First-principles data

crystal & symmetry & case & method & remark & ⁴⁷Ti Fermi contact term a$_{iso}$ [MHz] & A$_{dip}$(⁴⁷Ti) (A∥ = A$_{iso}$ + 2A_dip) [MHz] & ⁴⁷Ti QCC [MHz] & ∫(ρ↑ − ρ↓) dV over the atom's Voronoi cell [electrons] \\
\hline
rutile TiO$_{2}$ & P4$_{2}$/mnm & titanium–oxygen divacancy (Vac$_{\mathrm{Ti}}$–Vac$_{\mathrm{O}}$), charge -1, spin 1/2, about C1 symmetry, nucleus: Ti with 6 O at 1.84 to 2.15 Å, 3.23 Å from the atom with the most spin & DD-PBE0 on HSE06 geometries & this charge is never the stable one & 0.78 & -0.14 & -13.2 & -0.001 \\